Simulation summary

According to SCAN, intermetallic LaIn2 [Imma, #74] has a calculated E_gap of 0.00 eV.
At the MACE-MPA-0 (machine-learned potential) level, the chromium tin oxide Cr3SnO8 [C2/m, #12] shows an average volume per atom of 10.7 A^3/atom.